First-principles data

| Compound | Functional | Remark | log10 of an upper bound on the high-pressure rate constant in s⁻¹ at 200 °C | log10 of an upper bound on the high-pressure rate constant in s⁻¹ at 300 °C | log10 of an upper bound on the high-pressure rate constant in s⁻¹ at 400 °C |
|---|---|---|---|---|---|
| the gas-phase reaction ZnMe(NHtBu) → ZnMe + NHtBu | a collision-limit estimate on CCSD(T)//PBE0-D3(BJ) | not checked against measurements | -20.0 | -13.3 | -8.6 |